DFT results

Within RPBE-D3//r2SCAN+rVV10, SiH4 adsorbed on fluorinated rutile SnO2(110) with 4.7 terminal and 4.7 bridging F per nm² (coverage 0.78 per nm², reacted: split into SiH2F2 (with F2 from the surface, unbound) and H2 (unbound), 2 Si-H bonds opened and 1 H-H bond formed) (remark: not checked against measurements; electrons probably enter the slab's conduction band, so it's sensitive to the cell and method; depends on the slab's thickness; other products may be lower) is found to have a reactive adsorption energy from the gas (negative if exothermic) of -2.27 eV.

As on Si's site next to a vacancy of Si in diamond cubic Si (Fd-3m) (net spin 0 μB at charge +1 and 1 μB at charge 0) was studied in HSE06, where its mass-weighted atomic displacement between the relaxed +1 and 0 charge states equals 1.73 amu^½ Å and its largest shift in atomic position between the relaxed +1 and 0 charge states equals 0.23 Å.

Within PBE0-D3(BJ)//ωB97X-D3(BJ), the gas-phase dissociative electron attachment e⁻ + PH(NH2) → PH⁻ + NH2 (remark: not checked against measurements; a structure keeps a stray imaginary mode) is found to have a thermodynamic threshold (T = 0 K) of 2.33 eV.

Within r2SCAN-D4/SMD//B3LYP-D4 with 12 explicit outer waters, the aqueous equilibrium [Zr(OH)4(H2O)2] + HSO3⁻ + H⁺ ⇌ [Zr(SO3)(OH)2(H2O)4] (ligand, in any protonation state: sulfite) (remark: not checked against measurements, and ωB97M-V/SMD's mean absolute error on binding constants is 1.8 log units) is found to have a log_10 K (25 °C) of 8.0.

gaseous BiI3 in the saturated vapor over solid BiI3 (layered, space group R-3, Z = 2 per primitive cell) was studied in r2SCAN+rVV10//rev-vdW-DF2 (remark: the same calculation in rev-vdW-DF2 missed its lab check on differences between like compounds; melting and decomposition are ignored), where its mole fraction at the temperature giving a vapor pressure of 1 Torr equals 1.

Within r2SCAN + one-dimensional multiphonon theory with HSE06 coupling, C on Si's site next to interstitial H in beta-Si3N4 (P63/m) (net spin 0 μB at charge -1 and 1 μB at charge -2) (remark: it has rearranged away from the named sites; one charge is never the lowest (negative U); one vibration describes it poorly; from an extrapolated curve; such values missed their lab check badly, and real capture can be far faster) is found to have a σn(T = 300 K) for direct multiphonon capture of an electron at a defect of charge -1 of 1.3e-22 cm².

Within rev-vdW-DF2//r2SCAN+rVV10, the reaction HfCl4 → HfCl3* + Cl* at a full inhibitor layer of aniline (bound by aniline → C6H6N* + ½ H2; 4.5 per nm²) on pristine (100) surface of TiN (slab cell with a surface area of 1.78 nm²) (remark: not checked against measurements; from a constrained structure, not a true saddle; the inhibitors move aside, over an unknown barrier) is found to have a TS energy relative to separated reactants of 1.30 eV, a surface reaction barrier starting from the adsorbed state of 1.54 eV and a change in transition-state energy on inhibition, inhibited minus uninhibited, most favourable site on each surface of 2.97 eV.

Within r2SCAN, a Ga atom (bonded to 6 O; 3.91 Å from the defect) at an O vacancy holding one H (charge -1; as H on metal; the missing O was bonded to 1 In and 3 Ga; nearest metals In at 2.0 Å, Ga at 2.1 Å, Ga at 2.2 Å, Ga at 2.4 Å and Ga at 3.2 Å) in amorphous indium gallium oxide with an atomic In:Ga ratio of 1:2 (remark: not checked against measurements; a learned potential made the glass; metals trap two of the electrons, and in HSE06 such forms are almost never as stable as charge +1; without the cell's charged background, about 0.2 eV higher per unit of positive charge; with the core hole its sign may differ) is found to have a Ga 1s binding energy shift without final-state effects, relative to the Ga average in the defect-free film of -0.30 eV and a ΔEB(Ga 1s, initial state) with respect to the same site in the defect-free cell of 0.08 eV.

Within transition-state theory on optB88-vdW//r2SCAN+rVV10, the reaction RuCpEt(CO)2 → Ru(C5H5)Et(CO)* + CO (RuCpEt(CO)2 = dicarbonyl(cyclopentadienyl)(ethyl)ruthenium) on amorphous TiO2 with 4.1 OH per nm² (1.46 nm² cell, gas at 10 Pa) (remark: r2SCAN+rVV10 missed its lab check on sticking probabilities; one patch of a glass that a learned potential made; with estimated vibrations) is found to have a log10 of the site-normalized net reaction rate in s⁻¹ at 150 °C, with competing channels neglected of -12.6, a log10 of the site-normalized net reaction rate in s⁻¹ at 250 °C, with competing channels neglected of -10.4, a log10 of the site-normalized net reaction rate in s⁻¹ at 350 °C, with competing channels neglected of -9.0 and a log10 of the site-normalized net reaction rate in s⁻¹ at 450 °C, with competing channels neglected of -7.9.

atomic H adsorbed on Si-terminated C54-TiSi2(111) precovered with 4.4 CH3CH(CH3)O per nm² (lateral cell area: 1.36 nm²) was studied in rev-vdW-DF2 (remark: this method missed its lab check on clean surfaces; the surface itself rearranges; the layer has a lower arrangement that the search missed; the search may have missed a lower arrangement of the layer), where its E_f [reference species: H2(g)] equals -0.44 eV and its weakening of adsorption relative to the clean surface (positive if weaker) equals -0.18 eV.

the reaction Sc(acac)3(g) + 6 Al(C2H5)3(g) → Al3Sc(s) + 3 Al(C2H5)2(acac)(g) + 12 C2H4(g) + 6 H2(g) (acac: acetylacetonate) was studied in RPBE//rev-vdW-DF2 (remark: this method missed its lab check, putting depositions too far uphill), where its reaction energy without zero-point or thermal corrections equals 7.71 eV, its Gibbs free energy change at 200 °C for gaseous reactants and products each at 1 bar equals -2.20 eV, its Gibbs free energy change at 300 °C for gaseous reactants and products each at 1 bar equals -3.93 eV and its Gibbs free energy change at 400 °C for gaseous reactants and products each at 1 bar equals -5.64 eV.

Al(Me-amd)(C2H5)* on mixed Al/Ir-terminated IrAl(110) (Me-amd: N,N'-dimethylacetamidinate) was studied in RPBE//rev-vdW-DF2 (remark: the same calculation in rev-vdW-DF2 missed its lab check), where its ΔEf [Al(s), CH4(g), NH3(g), H2(g) reference] equals 5.35 eV.